## Th$_{3}$N$_{4}$(0001)/CdSiAs$_{2}$(110) junction
r²SCAN+rVV10 results
work of separation: 1.07 J/m²
shortest distance across: 1.72 Å
interface dipole: -1.01 eV

## Fm-3m TaC(100) on P-6m2 WC(10-10), fit 2
r²SCAN+rVV10 results
work of separation: 2.67 J/m²
shortest distance across: 1.44 Å
contact potential: -1.90 eV

## FeAl$_{6}$(001)/Ag(110) junction
r²SCAN+rVV10 results
work of separation: 2.40 J/m²
shortest distance across: 2.51 Å
contact potential: -0.206 eV

## Be(0001)/Lu(0001) junction
r²SCAN+rVV10 results
work of separation: 3.39 J/m²
shortest distance across: 2.61 Å
contact potential: 1.88 eV

## Fe$_{2}$O$_{3}$(01-12)/Cr$_{2}$O$_{3}$(01-12) junction, lattice match 2
r²SCAN+rVV10 results
work of separation: 3.24 J/m²
shortest distance across: 1.93 Å
interface dipole: 0.187 eV

## Ca(111)/Sr(0001) junction
r²SCAN+rVV10 results
work of separation: 0.942 J/m²
shortest distance across: 3.64 Å
contact potential: 0.446 eV

## In(101)/DyH$_{2}$(111) junction
r²SCAN+rVV10 results
work of separation: 1.29 J/m²
shortest distance across: 2.79 Å
contact potential: 0.966 eV

## PrOCl(001)/CaSe(100) junction
r²SCAN+rVV10 results
work of separation: 0.807 J/m²
shortest distance across: 2.69 Å
interface dipole: 0.822 eV

## YRh$_{2}$(111)/Au(111) junction
r²SCAN+rVV10 results
work of separation: 3.09 J/m²
shortest distance across: 2.75 Å
contact potential: -1.86 eV

## HfH$_{2}$(101)/Ag$_{2}$O$_{3}$(010) junction
r²SCAN+rVV10 results
remark: this method failed a lab check: work of separation
work of separation: 10.2 J/m²

## CrO$_{2}$(100)/Y$_{2}$O$_{3}$(110) junction
r²SCAN+rVV10 results
remark: this method failed a lab check: work of separation
work of separation: 1.29 J/m²

## ZnGa$_{2}$O$_{4}$(111)/WSe$_{2}$(0001) junction
r²SCAN+rVV10 results
work of separation: 0.788 J/m²
shortest distance across: 2.34 Å
interface dipole: 0.981 eV